First-principles data

At the r2SCAN+rVV10 level, Nb$_3$Se$_4$(10-10) (P6$_3$/m) on a Nb$_5$Si$_3$(100) (I4/mcm) substrate shows a work of interfacial separation of 2.01 J m⁻², a d$_{min}$ (film–substrate) of 2.47 Å and a CPD of -0.82 eV. According to r2SCAN+rVV10, ZrSi$_2$(010) (Cmcm) on a Co$_2$MnGa(100) (Fm-3m) substrate has a work of interfacial separation of 4.97 J m⁻², a d$_{min}$ (film–substrate) of 2.14 Å and a CPD of 1.04 eV. According to r²SCAN, a NbCrN/3C-SiC(110) Schottky contact has a γ$_{int}$ of 0.92 J m⁻². According to r2SCAN+rVV10 with HSE06 band edges, Cu$_3$TaSe$_4$(110) (P-43m) with a RuSb$_2$(110) (Pnnm) overlayer has a valence band lineup (RuSb$_2$ measured from Cu$_3$TaSe$_4$) of 0.60 eV and a conduction band lineup (RuSb$_2$ measured from Cu$_3$TaSe$_4$) of -1.27 eV. According to r²SCAN, a Zr$_3$Si$_2$/Si(001) Schottky contact has a γ$_{int}$ of 0.95 J m⁻². According to r2SCAN+rVV10, ZnGeP$_2$(100) (I-42d) with a ZnGeAs$_2$(100) (I-42d) overlayer, lattice match 3 (remark: not checked against measurements) has a valence band lineup (ZnGeAs$_2$ measured from ZnGeP$_2$) of 0.38 eV and a conduction band lineup (ZnGeAs$_2$ measured from ZnGeP$_2$) of -0.42 eV. At the r2SCAN+rVV10 level, ScSi(001) (Cmcm) on a Cu$_2$GeTe$_3$(010) (Imm2) substrate shows a work of interfacial separation of 1.32 J m⁻², a d$_{min}$ (film–substrate) of 2.23 Å and a CPD of -1.04 eV. According to r2SCAN+rVV10 with HSE06 band edges, the LiPb(10-11) (R-3m)/BP(110) (F-43m) interface (remark: this method failed a lab check: a barrier's change between two metals on one substrate) has an electron Schottky barrier of 1.03 eV and a hole Schottky barrier of 0.92 eV. At the r2SCAN+rVV10 level, NiS(10-11) (R3m) on a NiF$_2$(100) (P4$_2$/mnm) substrate shows a d$_{min}$ (film–substrate) of 2.09 Å and a dipole potential step across the interface of -0.36 eV. According to r²SCAN, LaSn3 on AlGaSb2(001) has a γ$_{int}$ of 0.21 J m⁻². At the r2SCAN+rVV10 level, MoN(10-11) (P6$_3$mc) on a Hf$_5$Si$_3$(10-10) (P6$_3$/mcm) substrate shows a work of interfacial separation of 4.95 J m⁻², a d$_{min}$ (film–substrate) of 2.24 Å and a CPD of 0.20 eV. According to r2SCAN+rVV10, a film of TiN(001) on LaScO$_3$(001) has an interfacial spacing d of 2.07 Å. According to r²SCAN, oxygen in an interstitial site at the interface of a NiSi$_2$(111) film on Si(111) with type-B orientation (1.95×10¹⁴ per cm²) (remark: an idealized interface; this method failed its lab check) has an electron barrier height of 0.67 eV and a Φ$_{Bp}$ of 0.11 eV. According to r2SCAN+rVV10, SrZrO$_3$(010) (Pnma) on a Rh(100) (Fm-3m) substrate (remark: it rests on a soft mode; an idealized interface; this method failed its lab check) has a reciprocal of the relaxed-ion interface capacitance per unit area of 0.3 m²/F and a ΔEOT in the static (relaxed-ion) limit of 0.1 Å. At the r2SCAN+rVV10 with HSE06 band edges level, the TaIr$_3$(100) (Pm-3m)/TiO$_2$(112) (I4$_1$/amd) interface (remark: this method failed a lab check: a barrier's change between two metals on one substrate) shows an electron Schottky barrier of 0.82 eV and a hole Schottky barrier of 2.77 eV. At the r2SCAN+rVV10 with HSE06 band edges level, the SrPd$_2$(100) (Fd-3m)/TiO$_2$(112) (I4$_1$/amd) interface (remark: this method failed a lab check: a barrier's change between two metals on one substrate) shows an electron Schottky barrier of 0.15 eV and a hole Schottky barrier of 3.44 eV.